DFT results

a pseudomorphic Ru film on Os(0001) (3-ML overlayer) was studied in r2SCAN+rVV10, where its electronic work function (EWF) equals 5.05 eV, its shortest interfacial bond length to substrate Os equals 2.66 Å, its q_Bader per atom (first layer) equals 0.03 e, its layer-resolved Hirshfeld spin moment per atom of the top layer, absolute value equals 0.00 μB and its E_d − E_F of the surface layer equals -1.55 eV. an adlayer of CH on Si-terminated CoSi2(111) (1.12 nm² cell) was studied in rev-vdW-DF2 (remark: the surface itself rearranges), where its work function for an areal density of 8.1 adsorbates per nm² equals 4.27 eV, its Bader net charge per adsorbed species (mean) at 8.1/nm² equals -1.53 e, its work function for an areal density of 9.9 adsorbates per nm² equals 4.08 eV, its Bader net charge per adsorbed species (mean) at 9.9/nm² equals -1.55 e, its work function for an areal density of 10.8 adsorbates per nm² equals 4.06 eV and its Bader net charge per adsorbed species (mean) at 10.8/nm² equals -1.58 e. Within RPBE//r2SCAN+rVV10, Al(100) slab, initially bare, with H surface coverage of 3.1 atoms per square nanometre (1.27 nm² surface cell) (remark: r2SCAN+rVV10 missed its lab check on level shifts) is found to have an electronic work function of 4.19 eV and a work-function difference, modified minus unmodified surface of -0.05 eV. An isolated 0.62 nm thick (111) slab of Cu (space group Fm3̄m, #225) (3 layers of atoms, upper face decorated with ordered nitrogen adatoms at an areal density of 9 nm⁻²) was studied in RPBE on rescaled r2SCAN geometries (remark: this method missed its lab check on elements' work functions), where its mean work function φ (upper and lower surfaces) equals 5.42 eV. CH(ads) on Ti₅Si₃(0001), mixed Si–Ti termination (surface cell area 1.44 nm²) was studied in rev-vdW-DF2 (remark: at best metastable in rev-vdW-DF2; the program warned about an electronic state), where its work function for an areal density of 10.4 adsorbates per nm² equals 3.89 eV and its Bader net charge per adsorbed species (mean) at 10.4/nm² equals -1.54 e. pseudomorphic Ta on clean TiC(100) (2-ML overlayer) was studied in r2SCAN+rVV10, where its electronic work function (EWF) equals 4.54 eV, its shortest interfacial bond length to substrate C equals 2.14 Å, its q_Bader per atom (first layer) equals 0.47 e, its layer-resolved Hirshfeld spin moment per atom of the top layer, absolute value equals 0.00 μB and its E_d − E_F of the surface layer equals 0.93 eV. Within rev-vdW-DF2, SiH on Ru(0001) (surface cell area 1.02 nm²) is found to have a work function for an areal density of 14.7 adsorbates per nm² of 3.99 eV, a Bader net charge per adsorbed species (mean) at 14.7/nm² of 0.45 e, a work function for an areal density of 15.7 adsorbates per nm² of 3.85 eV and a Bader net charge per adsorbed species (mean) at 15.7/nm² of 0.45 e. Within r2SCAN+rVV10, initially clean cubic TaN(100) after adsorption of 5.2 Cl atoms per nm² (0.77 nm² surface cell) (remark: r2SCAN+rVV10's magnetism here may be an artefact; the starting surface has a lower form) is found to have an electronic work function of 5.71 eV and a work-function difference, modified minus unmodified surface of 2.59 eV. Within rev-vdW-DF2, atomic phosphorus adsorbed as a layer on Si-terminated Mo₃Si(110) (surface cell area 1.35 nm²) is found to have a work function for an areal density of 8.9 adsorbates per nm² of 5.01 eV, a Bader net charge per adsorbed species (mean) at 8.9/nm² of -0.56 e, a work function for an areal density of 10.3 adsorbates per nm² of 4.88 eV, a Bader net charge per adsorbed species (mean) at 10.3/nm² of -0.53 e, a work function for an areal density of 11.8 adsorbates per nm² of 4.74 eV and a Bader net charge per adsorbed species (mean) at 11.8/nm² of -0.49 e. an atomic I adlayer on the Ni/Si-terminated NiSi(010) surface (b < a < c) (surface cell area 1.16 nm²) was studied in rev-vdW-DF2, where its work function for an areal density of 0.9 adsorbates per nm² equals 4.88 eV, its Bader net charge per adsorbed species (mean) at 0.9/nm² equals -0.31 e, its work function for an areal density of 1.7 adsorbates per nm² equals 4.90 eV, its Bader net charge per adsorbed species (mean) at 1.7/nm² equals -0.29 e, its work function for an areal density of 2.6 adsorbates per nm² equals 4.79 eV and its Bader net charge per adsorbed species (mean) at 2.6/nm² equals -0.30 e. Within rev-vdW-DF2, CH₃ adlayer/β-Mo₂N(001) (Mo/N-terminated) (surface cell area 1.08 nm²) (remark: the surface itself rearranges; at best metastable in rev-vdW-DF2; lies above a mixture of thinner and denser layers in rev-vdW-DF2) is found to have a work function for an areal density of 12.0 adsorbates per nm² of 3.76 eV and a Bader net charge per adsorbed species (mean) at 12.0/nm² of -0.19 e. pseudomorphic Pd on clean TiC(100) (2-ML overlayer) was studied in r2SCAN+rVV10, where its electronic work function (EWF) equals 5.31 eV, its shortest interfacial bond length to substrate C equals 2.00 Å, its q_Bader per atom (first layer) equals -0.10 e, its layer-resolved Hirshfeld spin moment per atom of the top layer, absolute value equals 0.00 μB and its E_d − E_F of the surface layer equals -1.31 eV. Within RPBE//r2SCAN+rVV10, the clean NiAl(110) surface after uptake of 4.3 Cl atoms/nm² (0.92 nm² surface cell) (remark: r2SCAN+rVV10 missed its lab check on level shifts) is found to have an electronic work function of 4.70 eV and a work-function difference, modified minus unmodified surface of 0.08 eV. A free-standing wire, 0.81 nm across and running along [100], of NbAs (space group I4₁md, #109) (Nb₅As₅ per period, 10 atoms in total) was studied in PBEsol on rescaled r2SCAN geometries (remark: this method missed its lab check on elements' work functions), where its workfunction ϕ equals 4.23 eV. Within r2SCAN+rVV10, a pseudomorphic Mg film on Mo(100) (2-ML overlayer) (remark: the slab's magnetism may be an artefact) is found to have an electronic work function (EWF) of 3.53 eV, a shortest interfacial bond length to substrate Mo of 2.86 Å and a layer-resolved Hirshfeld spin moment per atom of the top layer, absolute value of 0.00 μB. an adlayer of Me-amd on Co/Si-terminated CoSi(100) (1.56 nm² cell, Me-amd: N,N'-dimethylacetamidinate) was studied in rev-vdW-DF2, where its work function for an areal density of 0.6 adsorbates per nm² equals 3.95 eV, its Bader net charge per adsorbed species (mean) at 0.6/nm² equals -0.64 e, its work function for an areal density of 1.3 adsorbates per nm² equals 3.39 eV, its Bader net charge per adsorbed species (mean) at 1.3/nm² equals -0.67 e, its work function for an areal density of 1.9 adsorbates per nm² equals 2.98 eV and its Bader net charge per adsorbed species (mean) at 1.9/nm² equals -0.70 e. Within rev-vdW-DF2, an adlayer of CHC on silicon-terminated RhSi (011) of MnP prototype (lattice constants b < a < c) (surface cell area 1.58 nm²) is found to have a work function for an areal density of 8.8 adsorbates per nm² of 3.77 eV, a Bader net charge per adsorbed species (mean) at 8.8/nm² of -0.59 e, a work function for an areal density of 10.1 adsorbates per nm² of 3.67 eV and a Bader net charge per adsorbed species (mean) at 10.1/nm² of -0.55 e. Within r2SCAN+rVV10, a pseudomorphic W film on Ta(110) (coverage of 1 monolayer) is found to have an electronic work function (EWF) of 4.84 eV, a shortest interfacial bond length to substrate Ta of 2.67 Å, a q_Bader per atom (first layer) of -0.35 e, a layer-resolved Hirshfeld spin moment per atom of the top layer, absolute value of 0.00 μB and an E_d − E_F of the surface layer of 0.44 eV. Within RPBE on rescaled r2SCAN geometries, a free-standing 0.47 nm diameter [111] nanowire of W (space group Im-3m) (3 atoms per repeat) (remark: this method missed its lab check on elements' work functions) is found to have a workfunction ϕ of 4.15 eV. one gallium atom on free-standing graphene with a six-atom hole (one ring) whose 6 rim atoms are replaced by oxygen (relaxed adsorbed position, 66 atoms per periodic cell of the sheet) was studied in r2SCAN+rVV10, where its electron work function at the surface on the atom's side equals 3.14 eV. Within r2SCAN+rVV10, single Ir atom on freestanding graphene containing a C monovacancy at 6% biaxial tension (relaxed adsorbed position, 71 atoms per periodic cell of the sheet) is found to have an electron work function at the surface on the atom's side of 4.54 eV. Within rev-vdW-DF2, Bi/1H-NbS₂ monolayer with one upper-face S monovacancy (one Bi atom, no substrate) (landing site when arriving from above, periodic 47-atom sheet) is found to have an electron work function at the surface on the atom's side of 5.77 eV. Within rev-vdW-DF2, CN-covered Si-terminated TaSi₂(101̄2) (surface cell area 1.53 nm²) (remark: the surface itself rearranges) is found to have a work function for an areal density of 5.2 adsorbates per nm² of 6.19 eV and a Bader net charge per adsorbed species (mean) at 5.2/nm² of -1.57 e. the clean TiN(100) surface after uptake of 11.2 Br atoms/nm² (0.71 nm² surface cell) was studied in rev-vdW-DF2//r2SCAN+rVV10 (remark: a rebuilt layer, which a real surface needn't reach), where its electronic work function equals 5.82 eV and its work-function difference, modified minus unmodified surface equals 2.64 eV.